monoclinic FeVO$_4$ (Pc, No. 7) was studied in r2SCAN+U, where its density equals 4.52 g/cm³ and its energy above the convex hull of competing phases equals 68 meV/atom. Experiment gives FeVO4 (P-1) a density of 3.6 g/cm³.

monoclinic BiRuO$_3$F$_2$ (C2/c, No. 15) was studied in DFT-r2SCAN, where its calculated energy gap equals 0.47 eV.